DFT results

## monoclinic IrPt2Ni5Si8 [Pm, #6]
LDA results
density of states within about 0.4 eV of the Fermi level: 0.263 states/eV per atom